First-principles data

formula  symmetry  method  bulk elastic modulus [GPa]
Fe4SnSb  P-62m  r2SCAN meta-GGA  51